AM05 gives a neutral Ge vacancy (site 4 of 5) in SiGe5N8 in Pm (28-atom cell) a total spin moment m_s of the cell of 3.982 μ_B and a largest atomic spin magnetic moment of 0.588 μ_B. PBE predicts that neutral antisite magnesium on the tin sublattice (Mg_Sn) in Mg2N4SiSn in I-4, No. 82 (32-site supercell) (remark: doubtful: a missing or small moment may come from starting with too little spin, or none) has a total spin moment m_s of the cell of 0.000 μ_B and a largest atomic spin magnetic moment of 0.000 μ_B. AM05 predicts that substitutional aluminum on the silicon site (Al_Si) in GeO6Si2 in C2, No. 5 (12.5% Al doping) has a total spin moment m_s of the cell of 1 μ_B and a largest atomic spin magnetic moment of 0.183 μ_B. SCAN predicts that substitutional nitrogen on the oxygen site (N_O) in bismuth oxysulfide in I4/mmm, No. 139 (1/10 substitution) has a total spin moment m_s of the cell of 1 μ_B and a largest atomic spin magnetic moment of 0.142 μ_B. r2SCAN+rVV10 gives a neutral vacancy on the hafnium sublattice (V_Hf) in ordered Hf0.5Ti0.5O2 in I-4m2, No. 119 (30-site supercell) a total spin moment m_s of the cell of 4 μ_B and a largest atomic spin magnetic moment of 1.149 μ_B. SCAN gives substitutional germanium on the nitrogen site (Ge_N) in disilicon dinitride oxide in Cmc2_1, No. 36 (1/16 substitution) a total spin moment m_s of the cell of 1 μ_B and a largest atomic spin magnetic moment of 0.359 μ_B. PBEsol gives substitutional barium on the potassium site (Ba_K) in KO3Pd2 in R-3m, No. 166 (1/8 substitution) a total spin moment m_s of the cell of 1 μ_B and a largest atomic spin magnetic moment of 0.200 μ_B. vdW-DF-cx gives a neutral hydrogen interstitial (H_i) in ordered W0.5Mo0.5Se2 in P-6m2, No. 187 (24-site supercell) (remark: doubtful) a total spin moment m_s of the cell of 0.258 μ_B and a largest atomic spin magnetic moment of 0.054 μ_B. PBEsol predicts that a neutral vacancy on the gallium sublattice (V_Ga) (4-fold site) in AlGaO3 in P1, No. 1 (30-site supercell) has a total spin moment m_s of the cell of 3 μ_B and a largest atomic spin magnetic moment of 0.608 μ_B. PBEsol predicts that substitutional lanthanum on the gadolinium site (La_Gd) in Bi2GdIO4 in P4/mmm, No. 123 (1/4 substitution) has a total spin moment m_s of the cell of 21 μ_B and a largest atomic spin magnetic moment of 6.777 μ_B. PBE gives substitutional nitrogen on the oxygen site (N_O) (3-fold site) in Cs2O3Pb in Cmcm, No. 63 (16.7% N doping) a total spin moment m_s of the cell of 1 μ_B and a largest atomic spin magnetic moment of 0.308 μ_B. HSE06 gives a neutral vacancy on the barium sublattice (V_Ba) in cubic barium zirconate (40-site supercell) (remark: doubtful) a total spin moment m_s of the cell of 2 μ_B.